[PBEsol on HSE06 geometries] AlN (aluminum nitride), pair made of substitutional Ga on the Al site and substitutional Mg on the Al site, charge 0, spin 1/2, about Cs symmetry: net spin on all the Al atoms = 0.01 electrons, net spin on all the Ga atoms = 0.00 electrons, net spin on all the Mg atoms = 0.02 electrons, net spin on all the N atoms = 0.97 electrons